{"compound": "Na2AgPO4", "space_group": "I-42m, #121", "system": "neutral vacancy on the P sublattice, 32-atom cell, from the pure elements", "method": "vdW-DF-cx", "remark": "doubtful: it includes the strain energy of another functional's geometry", "ΔE_f [eV]": 11.13}
{"compound": "CoZnSb", "space_group": "F-43m", "system": "neutral Co vacancy, 24-atom cell, from the pure elements", "method": "PBEsol", "ΔE_f [eV]": 0.22}